Calculated properties

Calculations on Y2NiPdSi (Cm) with PET-OMat-S (machine-learned potential) yield an energy relative to the composition-weighted average of Y2Ni2Si and Y2Pd2Si in their Immm forms of -1.368 meV per atom.